DFT results

When Al2 As1 O8 Sb1 in Cmmm, #65 is calculated with HSE06, the cell volume per atom is 9.5 A^3/atom. When Na2 Se4 Si1 Zn1 in I-4, #82 is calculated with SCAN+rVV10, the cell volume per atom is 24.9 A^3/atom.